Ca2Ga2O5 (calcium gallium oxide) [Ima2, orthorhombic]; PBEsol; average electron effective mass 0.31 m_e
Ge2SbAsF10 [P1, triclinic]; LDA (remark: doubtful); average electron effective mass 1.15 m_e